| Crystal | Space group | Case | Theory | Mean atomic volume [Å³/atom] |
|---|---|---|---|---|
| Nb5Mo | Cmmm | - | MACE-MPA-0 (machine-learned potential) | 17.7 |
| Sn9Si | I-4 | - | MACE-MPA-0 (machine-learned potential) | 33.7 |
| Zn3Al2O6 | R3m | - | PET-OMat-S (machine-learned potential) | 10.9 |
| MoCuAl | P4/nmm | - | MACE-MPA-0 (machine-learned potential) | 14.2 |
| Cd2HgZnS4 | R3m | - | vdW-DF-C09 | 23.9 |
| Cu2AlBS4 | I-4 | - | HSE06 | 16.4 |
| MoPt | Pmma | +1% uniaxial strain along [001] | MEAM (force field) | 14.9 |
| Mg2VO4 | C2/m | - | HSE12 | 11.2 |